1. VCo₂Al (P4/mmm, no. 123): MACE-MPA-0 (machine-learned potential) lowest Γ-point phonon frequency excluding acoustic modes (imaginary reported as negative) 106.3 cm⁻¹
2. Cd₅Ir₆Al (Immm, no. 71): DFT (PBEsol) θD from elastic constants 270.9 K
3. LaIrSbO₆ (P312, no. 149): DFT (r2SCAN) density of states N(E) averaged over approximately EF ± 0.2 eV 0.460 states/eV per atom, electron spin polarization in an energy window around EF -98.39 %, maximum spin magnetic moment on a single atom 0.654 μB
4. C₁₈H₁₀S₄ (P1̄, no. 2), 4 GPa: r2SCAN+rVV10 cell volume per atom 9.9 A^3/atom